Computed values

DFT-r2SCAN run on amorphous In-Zn-O with In:Zn = 1:3, 13 O atoms (those within 4 Å of the defect) at an O vacancy holding one H (charge +1; as H on metal; the missing O was bonded to 1 In and 3 Zn; nearest metals Zn at 1.7 Å, In at 2.1 Å, Zn at 2.2 Å, Zn at 2.5 Å and Zn at 3.1 Å) (remark: not checked against measurements; a learned potential made the glass; without the cell's charged background, about 0.2 eV higher per unit of positive charge) finished: mean O 1s ΔBE (initial state, same atoms, defective minus defect-free) = 0.11 eV
DFT-r2SCAN run on amorphous InGaZnO_x (In/Ga/Zn molar ratio 1/3/6), 12 O atoms (those within 4 Å of the defect) at an O vacancy (charge +2; the missing O was bonded to 1 Ga and 3 Zn; nearest metals Zn at 2.2 Å, Ga at 2.5 Å, Zn at 2.6 Å, Zn at 2.7 Å and Zn at 3.4 Å) (remark: not checked against measurements; a learned potential made the glass; without the cell's charged background, about 0.2 eV higher per unit of positive charge) finished: mean O 1s ΔBE (initial state, same atoms, defective minus defect-free) = 0.21 eV
PBEsol on HSE06 geometries run on (100)-oriented orthorhombic HfO2 on amorphous Al2O3, model's 39 O atoms bonded to three Hf in the orthorhombic HfO2 in a stack (remark: atoms' shifts narrowly missed their lab check; one small model of the interface) finished: mean initial-state O 1s binding-energy shift (relative to the mean line inside the orthorhombic HfO2) = -0.16 eV, lowest initial-state O 1s binding-energy shift (relative to the mean line inside the orthorhombic HfO2) = -0.43 eV, highest initial-state O 1s binding-energy shift (relative to the mean line inside the orthorhombic HfO2) = 0.11 eV
DFT-r2SCAN run on a-InGaZnO4, 12 O atoms (those within 4 Å of the defect) at interstitial H (charge -1; as H on metal; nearest metals Zn at 1.6 Å, Zn at 1.7 Å, Zn at 3.0 Å, Ga at 3.1 Å and Zn at 3.2 Å) (remark: not checked against measurements; a learned potential made the glass; usually not the lowest form at this charge; without the cell's charged background, about 0.2 eV higher per unit of positive charge) finished: mean O 1s ΔBE (initial state, same atoms, defective minus defect-free) = -0.15 eV
PBEsol on HSE06 geometries run on a-Al2O3 on a-InGa3Zn2O8, model's 4 O atoms bonded to two In, one Ga and one Zn in the amorphous InGa3Zn2O8 in a stack (remark: atoms' shifts narrowly missed their lab check; one small model of the interface) finished: average initial-state binding-energy shift ΔEB of the O 1s level from its mean in the interior of the amorphous InGa3Zn2O8 = 0.03 eV, minimum O 1s binding-energy shift in the initial-state approximation, referenced to the mean line inside the amorphous InGa3Zn2O8 layer = -0.60 eV, maximum initial-state O 1s core-level shift relative to the mean line inside the amorphous InGa3Zn2O8 = 0.24 eV
DFT-r2SCAN run on amorphous In2O3, 14 non-hydroxyl O atoms (those within 4 Å of the defect) at interstitial H (charge +1; as a hydroxyl; nearest metals In at 2.9 Å, In at 2.9 Å, In at 2.9 Å, In at 3.1 Å and In at 3.1 Å) (remark: not checked against measurements; a learned potential made the glass; without the cell's charged background, about 0.2 eV higher per unit of positive charge) finished: mean O 1s ΔBE (initial state, same atoms, defective minus defect-free) = 0.05 eV
PBEsol on r2SCAN geometries run on monoclinic HfO2(010) between W(110) electrodes, model's 2 O atoms bonded to three W and one Hf in the monoclinic HfO2(010) in a stack (remark: atoms' shifts narrowly missed their lab check; one small model of the interface; the shift's zero is unsure by a few tenths of an eV) finished: average initial-state O 1s XPS shift from the mean binding energy in the monoclinic HfO2(010) region 3–5.5 Å away from the metal = 1.01 eV, lowest O 1s binding-energy shift in the initial-state approximation, with respect to the average for atoms 3–5.5 Å from the metal in monoclinic HfO2(010) = 0.95 eV, maximum initial-state O 1s core-level shift relative to the mean line in monoclinic HfO2(010) at 3 to 5.5 Å from the metal = 1.07 eV
DFT-r2SCAN run on amorphous In-Ga-O with In:Ga = 1:1, 11 non-hydroxyl O atoms (those within 4 Å of the defect) at interstitial H (charge -1; as a hydroxyl; nearest metals Ga at 2.5 Å, In at 2.7 Å, Ga at 2.8 Å, In at 3.1 Å and Ga at 3.3 Å) (remark: not checked against measurements; a learned potential made the glass; it may ionize in a larger cell; metals trap two of the electrons, and in HSE06 such forms are almost never as stable as charge +1; includes a lasting rearrangement of the glass; without the cell's charged background, about 0.2 eV higher per unit of positive charge) finished: mean O 1s ΔBE (initial state, same atoms, defective minus defect-free) = -0.13 eV